Calculated properties

- Zr3SiN (space group Cmcm): r2SCAN meta-GGA formation energy -1.30 eV/atom
- CuGeSiP3 (space group Cc): r2SCAN meta-GGA volume 18.5 Å³/atom
- Si8C6O7 (space group P-31m): HSE06 hybrid DFT computed least direct gap 3.50 eV
- Sc2Cd3Sn3 (space group P63/mcm): r2SCAN meta-GGA net magnetic moment 0.00 μB/atom
- Mn3(AsO4)2 (manganese orthoarsenate) (space group P4332): HSE06 hybrid DFT formation energy -1.66 eV/atom; vs experiment: Mn3(AsO4)2 (phase not stated): formation enthalpy = -2366.3 kJ/mol (single crystal, 298.15 K)
- CdCN2 (space group R-3m): G0W0@r2SCAN computed band gap by G0W0 4.22 eV
- NaNbO3 (sodium niobium oxide) (space group Cc): r2SCAN meta-GGA computed band gap 4.13 eV; vs experiment: NaNbO3 (Pbcm): band gap = 3.26 eV
- Mg2Pd4InSn (space group R-3m), (11-20) surface: r2SCAN meta-GGA surface energy 1.05 J/m2
- NaAg3O4 (space group Pm-3n): r2SCAN meta-GGA volume 12.7 Å³/atom
- Mg2V4O9 (space group C2/c): r2SCAN meta-GGA elongation of the equilibrium shape 1.01, flatness of the equilibrium shape 1.04, mean surface energy of the equilibrium shape 1.27 J/m², formation energy of a 5 nm particle -2.640 eV per atom, sphericity of the equilibrium shape 0.94
- TlSr2Cl5(010) slab (space group P21/c): r2SCAN+rVV10 surface energy 0.32 J/m2
- BaTiW29Al4Ge2B32 (space group P2/m): r2SCAN meta-GGA volume 11.3 Å³/atom
- TaW2B3(151) slab (space group Cmcm): r2SCAN meta-GGA surface energy 2.85 J/m2
- Cs5RbPtTe2(11-2) slab (space group Pm): r2SCAN+rVV10 surface energy 0.30 J/m2
- CdPdSn2O7 (space group Cmcm): HSE06 hybrid DFT computed least direct gap 2.89 eV, computed band gap with spin-orbit coupling 2.63 eV
- AgPt2O6 (space group P42/mnm), (211) surface: r2SCAN meta-GGA surface energy 1.23 J/m2
- RbPaAs2 (space group R-3m): r2SCAN meta-GGA volume 31.6 Å³/atom
- ScCu2Al(110) slab (space group Fm-3m): r2SCAN meta-GGA surface energy 1.60 J/m2
- CuNb3O8 (space group P21/c), neutral O vacancy, O-rich: r2SCAN meta-GGA formation energy 4.76 eV
- La5Bi3 (space group P63/mcm), (0001) surface: RPBE adsorption energy of whole N2 in RPBE -3.14 eV
- Zr36CoAl17C18 (space group Amm2): r2SCAN meta-GGA density 5.34 g/cm³, energy above competing phases 69 meV/atom, cohesive energy 6.38 eV/atom, states at Fermi level 0.33 per eV per atom
- Be3N2 (triberyllium dinitride) (space group R-3c): r2SCAN meta-GGA density 2.76 g/cm³, cohesive energy 5.18 eV/atom; vs experiment: Be3N2 (α, cubic, Ia-3): density = 2.71 g/cm³ (theoretical)
- Nb3F7 (space group Cmce): r2SCAN+rVV10 volume 14.3 Å³/atom
- Li4ZrO4 (lithium orthozirconate) (space group Cmcm), substitutional Mg impurity at the Li site: the study of a defect in HSE06 (with r2SCAN's lattice and size correction) dopant donor level below the conduction-band bottom, by HSE06 0.61 eV, defect's acceptor level by HSE06, above the valence-band top 5.89 eV, defect's deepest level by HSE06, from the nearer band edge 0.61 eV
- Nb4AuC3 (space group P63/mmc): DFT-LDA density 9.95 g/cm³, energy above competing phases 41 meV/atom, states at Fermi level 0.49 per eV per atom
- Mg2Cu3Ge(10-12) slab (space group P63/mmc): r2SCAN meta-GGA surface energy 1.19 J/m2
- InAl11Sb12 (space group Pmn21): r2SCAN+rVV10 formation energy -0.23 eV/atom
- Pd8InB (space group P3m1): r2SCAN meta-GGA volume 14.7 Å³/atom
- BaYAgS3 (space group Cmcm): r2SCAN+rVV10 density 4.96 g/cm³, energy above competing phases -8 meV/atom, cohesive energy 5.09 eV/atom
- Ti2Sb2O (space group I4/mmm): r2SCAN meta-GGA formation energy -1.20 eV/atom
- Mg24Zn4PdV3O32 (space group I4/mmm): r2SCAN+U (remark: the magnetic order is undecided) net magnetic moment 0.05 μB/atom
- PbSbF7 (space group P21/c): HSE06 hybrid DFT computed least direct gap 5.61 eV